crystal  space group  functional  longitudinal wave velocity of the polycrystalline aggregate [km s⁻¹]  isotropic aggregate VS [km s⁻¹]  elastic-constant Debye temperature TD [K]
Mg2Zn3CdSe6  P1  PBEsol  4.188  2.051  236.1